DFT results

With DFT-PBE, we obtain for potassium zirconium fluoride (K$_2$ZrF$_6$) [C2/c] a mass per unit volume of 3.42 g/cc, an E$_{compound}$ − E$_{competing}$ phases of 13 meV atom⁻¹ and a cohesive energy per atom of 5.05 eV atom⁻¹. As measured, it has a density of 3.48 g/cm³ (298 K). Calculations on beryllium vanadium oxide (BeV$_2$O$_6$) [C2/c] with DFT (r2SCAN) yield a mass per unit volume of 2.68 g/cc, an E$_{compound}$ − E$_{competing}$ phases of -7 meV atom⁻¹ and a cohesive energy per atom of 5.92 eV atom⁻¹. Calculations on barium lanthanum copper oxide (BaLaCu$_4$O$_8$) [I$\bar{4}$] with DFT (r2SCAN) yield a mass per unit volume of 6.20 g/cc, an E$_{compound}$ − E$_{competing}$ phases of 25 meV atom⁻¹, a cohesive energy per atom of 4.79 eV atom⁻¹ and a density of states at the Fermi level of 0.20 per eV per atom. Calculations on TaBaPN$_4$ [I$\bar{4}$] with DFT (r2SCAN) yield a mass per unit volume of 5.42 g/cc, an E$_{compound}$ − E$_{competing}$ phases of 116 meV atom⁻¹ and a cohesive energy per atom of 5.73 eV atom⁻¹.